Calculated properties

1. NbRu5Ta2Ti2 (P4/mmm), (101) surface plane, slab thickness = 12.0 Å: HSE06 vacuum work function 3.6 eV
2. GaSi3Sr4 (Pmm2), Sn_Ga defect, 1 out of 4: r2SCAN (remark: doubtful: the average over energy may be far from the value at the Fermi level itself, and can even change the other way) D(E) averaged from about 0.4 eV below to about 0.4 eV above E_F 0.305 states/eV per atom
3. AgCuSb (P4/nmm), (001) surface plane, slab thickness = 12.6 Å: WC (remark: doubtful: it includes the strain energy of another functional's geometry) surface energy per unit area 0.6 J/m2
4. C2N3VZr4 (Imm2), v_Zr⁰ defect (site 4 of 4), 30-atom supercell: HSE06 D(E) averaged from about 0.4 eV below to about 0.4 eV above E_F 0.238 states/eV per atom
5. H6IrNaPb (F-43m): HISS computed largest eigenvalue gap in the neighborhood of the Fermi level 3.329 eV, computed highest occupied to lowest unoccupied eigenvalue gap 3.329 eV
6. Hg2STe5Zn4 (P1), Al_Zn defect (site 4 of 4), 1 out of 12: HSE06 computed largest eigenvalue gap in the neighborhood of the Fermi level 0.922 eV, computed highest occupied to lowest unoccupied eigenvalue gap 0.000 eV
7. Co4IrTi (F-43m): optB88-vdW D(E) averaged from about 0.4 eV below to about 0.4 eV above E_F 1.299 states/eV per atom, near-E_F spin polarization -49.89 %, maximum local spin moment 1.401 μ_B
8. Co2Fe3 (P4/mmm): r2SCAN D(E) averaged from about 0.2 eV below to about 0.2 eV above E_F 0.338 states/eV per atom, near-E_F spin polarization -21.67 %, maximum local spin moment 3.078 μ_B
9. Li4N2Zn (R-3m), (11-20) surface plane, slab thickness = 7.2 Å: LDA computed minimum vertical band gap 1.421 eV
10. HfTiSnS6 (Cm), neutral F interstitial, 27-atom cell, from the pure elements: HSE06+D3(BJ) (remark: doubtful: it includes the strain energy of another functional's geometry) ΔE_f -1.7 eV
11. Ru5Si3 (P63/mcm), V_Ru⁰ defect (14-fold site), 32-atom supercell: r2SCAN D(E) averaged from about 0.4 eV below to about 0.4 eV above E_F 0.633 states/eV per atom
12. rhombohedral Al8Mn5, In_Al defect (next to 8 Al and 3 Mn), 1 out of 16: r2SCAN cell parameter a 12.90 Å, lattice constant c 7.921 Å, average bond length at the dopant site (11 nearest neighbors) 2.840 Å, per-atom volume change ΔV/V_0 2.538 %